Simulation summary

When an O atom (bonded to 2 In and 2 Ga; 3.25 Å from the defect) at an O vacancy holding one H (charge -1; as H on metal; the missing O was bonded to 1 In, 1 Ga and 1 Zn; nearest metals In at 1.9 Å, Ga at 2.0 Å, Zn at 2.4 Å, In at 2.5 Å and Ga at 3.0 Å) in amorphous oxide with a metal composition of In:Ga:Zn = 3:2:1 is calculated with r2SCAN meta-GGA (remark: such values missed their lab check; a learned potential made the glass; it may ionize in a larger cell; metals trap two of the electrons, and in HSE06 such forms are almost never as stable as charge +1; includes a lasting rearrangement of the glass; the sign means little, as η is near 1), the ¹⁷O quadrupole coupling constant (C_Q) is -2.29 MHz and the asymmetry ηQ of the quadrupole coupling tensor is 0.91.
When gaseous SiF3(NMe2) (name: (dimethylamino)trifluorosilane) is calculated with binary-encounter-Bethe (BEB) theory on G0W0 levels//ωB97X-D3(BJ) (remark: not checked against measurements), the Maxwellian-averaged ionization rate coefficient at an electron temperature of 2 eV is 1.4e-16 m³/s, the Maxwellian-averaged ionization rate coefficient at an electron temperature of 3 eV is 1.4e-15 m³/s, the Maxwellian-averaged ionization rate coefficient at an electron temperature of 5 eV is 1.1e-14 m³/s and the Maxwellian-averaged ionization rate coefficient at an electron temperature of 10 eV is 7e-14 m³/s.
We ran optB88-vdW//rev-vdW-DF2 on cyclohexa-1,3-diene on Ir(111) pre-covered with CH2CHCH2 at 2.9 per nm² (1.03 nm² cell, chd: 1,3-cyclohexadiene) (remark: the same calculation in rev-vdW-DF2 missed its lab check on clean surfaces; the layer rearranges into a higher form than its reference, and a lower one may exist) and found that its E_ads (negative if bound) is -1.67 eV and its adsorption energy penalty vs. the clean surface (positive = weaker binding) is 0.71 eV.
We ran r²SCAN+rVV10 on the reaction HCl(g) → Cl(surface) + 1/2 H2(g) on initially clean Rh(111) after adsorption of 4.0 Cl atoms per nm² (in-plane supercell area: 0.75 nm2) (remark: this method missed its lab check; r2SCAN+rVV10's magnetism here may be an artefact) and found that its average reaction energy from zero to this coverage is -1.48 eV.
When Co(CH2CHCH2)(CO)3 + Al(C2H5)3 → Co(C2H5)(CO)3 + Al(CH2CHCH2)(C2H5)2 (gas-phase ligand exchange) is calculated with ωB97M-V//ωB97X-D3(BJ) (remark: not checked against measurements; a lower saddle may exist), the enthalpy of the singlet transition state for step 1 of 2 relative to the separated reactants at 298 K is 51.2 kJ mol⁻¹.
When a tetragonal P4mm KNbO3(001) slab between two TiN(001) contacts held at the same potential (16 cation planes thick, ending in NbO2 below and KO above, rock-salt TiN strained to fit the film, started as one domain, polarized toward the top interface, polarity named as it started, planes counted from the interface that the polarization points away from) is calculated with r²SCAN+rVV10 (remark: not checked against measurements; the electrode is strained by up to 6.0%; the film split into two opposed domains, so its polarization and field are only means), the average Bader charge of the cations in cation plane 7 is 2.81 e, the average Bader charge of the cations in cation plane 8 is 0.83 e, the average Bader charge of the cations in cation plane 9 is 2.80 e, the average Bader charge of the cations in cation plane 10 is 0.83 e, the average Bader charge of the cations in cation plane 11 is 2.81 e and the average Bader charge of the cations in cation plane 12 is 0.83 e.
When rhenium at the coincidence-lattice interface of copper (111) with the titanium-terminated (111) face of TiN (one solute atom per 0.66 nm², with TiN strained -2.4% and -2.4% to fit a 4:3 surface-cell match at 30° rotation) is calculated with RPBE (remark: not checked against measurements; an idealized interface, with no sites tried inside the TiN), the lowest segregation energy, referenced to a substitutional site in bulk Cu (negative values favour segregation) is -1.06 eV.
We ran HSE06//r²SCAN+rVV10 on the reaction HBr(g) → HBr(surface, split or whole) on clean (110) surface of GaAs following HBr adsorption to a coverage of 6.7 molecules/nm² (in-plane supercell area: 1.35 nm2) (remark: r2SCAN+rVV10 missed its lab check on metals; a rebuilt layer, which a real surface needn't reach) and found that its average reaction energy from zero to this coverage is -0.95 eV and its mean differential reaction energy over the coverage step from 4.4 per nm² to this coverage is -0.16 eV.
When Cl replacing an outer-sublayer S atom in free-standing monolayer TiS3 is calculated with dielectric-dependent range-separated hybrid r²SCAN (remark: such values missed their lab check), the trap level Et − Ev (+1/0) is 0.77 eV, the trap depth Ec − Et (+1/0) is 0.74 eV and the ε(+1/0) vs. vacuum is -5.26 eV.
When HCHO(ads) → CH2(ads) + O(ads) on Mo(110) at a CO precoverage of 12.5 nm⁻² (periodic surface cell of 1.12 square nanometres) is calculated with harmonic transition-state theory on RPBE//rev-vdW-DF2 (remark: the reactant is unbound in this method, so this means little), the log10 kf(200 °C) in s⁻¹ is 3.5, the log10 kf(300 °C) in s⁻¹ is 5.3 and the log10 kf(400 °C) in s⁻¹ is 6.5.
When an ordered monolayer of the thiol C6H6S (R-SH → RS* + ½ H2, R = phenyl) on clean (100) facet of ZrN (molecular coverage 3.82 nm⁻², 2 per periodic cell) is calculated with BEEF-vdW on rev-vdW-DF2 geometries (remark: not checked against measurements), the energy of reaction per attached molecule starting from the unfunctionalised substrate and the gas (negative if downhill) is -1.84 eV and the work function Φ of the uncoated substrate is 2.71 eV.
We ran LAK on r²SCAN geometries on Nb-doped MgZnO2 (Pmc2₁), 12.5% Nb_Mg, 2.6×10²¹ cm⁻³ (ordered alloy, periodically repeated neutral dopants, lattice constants fixed at the undoped r2SCAN values, no SOC) (remark: the same calculation in HSE06 missed its lab check) and found that its Fermi level position with respect to the valence band edge (EF − Ev) is 4.432 eV, its absorption-edge blueshift is 1.594 eV, its m*e,opt is 0.615 m_0 and its plasma energy Ep without background dielectric screening is 2.44 eV.
When a single Ru adatom on Ta(110) with Sb in a quarter of its top layer is calculated with transition-state theory on RPBE with r²SCAN+rVV10's prefactor (remark: not checked against measurements; the adatom is metastable, as it's lower once it enters or rearranges the surface; probably depends on the cell's size; the added element's arrangement is assumed; the prefactor is assumed, and may be tenfold off), the rate constant kex(25 °C) per path for exchange with a surface atom is 400 s⁻¹, the rate constant kex(100 °C) per path for exchange with a surface atom is 38000 s⁻¹, the rate constant kex(250 °C) per path for exchange with a surface atom is 6.8e+06 s⁻¹ and the rate constant kex(400 °C) per path for exchange with a surface atom is 1.2e+08 s⁻¹.
When O incorporated on the N sublattice next to Mn incorporated on the Ga sublattice in wurtzite gallium(III) nitride (P63mc) (charge +1, spin 2, about Cs symmetry, nucleus: Ga with 4 N at 1.94 to 1.98 Å, 3.24 Å from the atom with the most spin) is calculated with r²SCAN on HSE06 geometries (remark: the isotropic part lacks core polarization; in a test radical the isotropic part was over 25% off the all-electron value), the ⁶⁹Ga isotropic hyperfine coupling is 18.7 MHz and the axial hyperfine coupling constant b of ⁶⁹Ga (with A∥ = a + 2b) is 1.01 MHz.
We ran r²SCAN+rVV10 on the reaction Ge-O-H* + ZnEt2 → Ge-O-ZnEt* + C2H6 (next cycle's ligand exchange; following O-H* + GeCl4 → O-GeCl3* + HCl and then O-GeCl3* + H2O → O-GeCl2(OH)* + HCl and then O-GeCl2(OH)* + H2O → O-GeCl(OH)2* + HCl and then O-GeCl(OH)2* + H2O → O-Ge(OH)3* + HCl; the grafted Ge is bonded to one O of the surface) on hydroxylated α-cristobalite SiO2(101) (single silanols, 4.9 OH/nm²) (computational cell spanning 1.63 nm^2) and found that its highest occupied orbital energy E_HOMO of the unreacted slab (vacuum level at zero) is -8.07 eV, its slab LUMO energy relative to vacuum before the reaction step is -1.61 eV and its change in outward electric dipole moment per cell on forming the activated complex from the unreacted surface is 0.06 e Å.
When a normal As–As bond plus one extra O atom near the interface of Al2O3 with As-terminated In0.5Ga0.5As(001) (top interface Al2O3/In0.5Ga0.5As(001) with As termination, no. 1, 1.2 Å on the In0.5Ga0.5As side) is calculated with HSE06 hybrid DFT (remark: one site in one model; the passivant doesn't stay bonded at the defect; the defect moves or rebonds away from this site; includes a wider rearrangement of the stack; this method missed its lab check), the (0/-2) charge transition level above the VBM of In0.5Ga0.5As is 0.18 eV.
We ran transition-state theory with Eckart tunneling on PW6B95-D3(BJ)//ωB97X-D3(BJ) on the gas-phase reaction TaFI4 + HF → TaF2I3 + HI (remark: the same calculation in ωB97M-V missed its lab check on rates) and found that its log10 of the high-pressure-limit rate constant (cm³ molecule⁻¹ s⁻¹) at 100 °C is -14.0, its log10 of the high-pressure-limit rate constant (cm³ molecule⁻¹ s⁻¹) at 200 °C is -13.8, its log10 of the high-pressure-limit rate constant (cm³ molecule⁻¹ s⁻¹) at 300 °C is -13.6 and its log10 of the high-pressure-limit rate constant (cm³ molecule⁻¹ s⁻¹) at 400 °C is -13.5.
When the etch step (*N)2(*NH)Si(OH) + HCl(g) → (*N)2SiCl(OH)···*NH2 (HCl adding across the Si-N back bond (to *NH)) on β-Si3N4(0001) with 6.0 NH2 and 6.0 NH per nm² (1.50 nm² cell) is calculated with r²SCAN+rVV10 (remark: not checked against measurements; a proton is already shared or passed in the adsorbed state), the initial-state adsorption energy Ead (negative for binding) is -1.02 eV.
When the reaction AlH(CH3)2Cl* + Cu* → AlH(CH3)Cl* + Cu(CH3)* on Al/Cu-terminated θ-CuAl2(101) is calculated with rev-vdW-DF2 (remark: this method puts whole depositions too far uphill; a bond is so stretched that an adsorbate may be little more than its pieces), the energy of reaction with all species adsorbed separately is 0.20 eV.
When N at a substitutional site next to Ge at a substitutional site in c-silicon (net spin moment: 0 μB for charge +1, 1 μB for charge 0) is calculated with HSE06 hybrid DFT (remark: such energies were too low in their lab check), the vertical photoluminescence energy for electron capture at charge +1 is 0.39 eV, the vertical defect-to-conduction-band transition energy, initial charge 0 is 1.07 eV, the Eem^vert (h⁺ capture, initial q = 0) is 0.07 eV and the vertical hole photoionization energy of the defect in charge state +1 is 0.75 eV.
When H-free amorphous silicon oxycarbide (9% C) with one extra Ag atom (cell average, taking the minimum-energy configuration from each cell) is calculated with DD-PBE0 on r²SCAN geometries (remark: not checked against measurements; the glass is a bond-switching model), the trap level Et − Ev (+1/-1) is 4.93 eV.
We ran DD-PBE0 on HSE06 geometries on Ca on Hf's site next to interstitial Cu in monoclinic HfO2 (P21/c) (charge +2, spin 1/2, about C1 symmetry, nucleus: O with 3 Hf at 2.02 to 2.11 Å, 4.91 Å from the atom with the most spin) and found that its ¹⁷O isotropic hyperfine coupling constant is -2.93 MHz, its A_dip(¹⁷O) (A∥ = A_iso + 2A_dip) is -3.69 MHz, its ¹⁷O nuclear quadrupole coupling e²Qq/h is 0.57 MHz and its integrated spin magnetization in the atom's Voronoi volume is 0.020 electrons.
We ran r²SCAN-D4//ωB97X-D3(BJ) on the reactant complex of the gas-phase ligand exchange Ta(N(CH3)2)5 + AlH(CH3)2 → TaH(N(CH3)2)4 + Al(N(CH3)2)(CH3)2 (total electron spin 0) (remark: not checked against measurements) and found that its enthalpy at 298 K with respect to the infinitely separated reactants is -83.7 kJ mol⁻¹.
When a vacancy on the In sublattice next to Ti incorporated on the In sublattice in bixbyite indium(III) oxide (on In bonded to 6 O at 2.18 Å on average and In bonded to 6 O at 2.19 Å on average, magnetization 2 μB per cell at charge +2 and 1 μB per cell at charge +1) is calculated with DD-r²SCAN + one-dimensional multiphonon theory with HSE06 coupling (remark: the same atoms are lower as another defect; the host also self-traps holes; from an extrapolated curve; the repulsion is overstated; such values missed their lab check badly, and real capture can be far faster), the σp (direct multiphonon, 300 K, q = +1) is 2.2e-20 cm².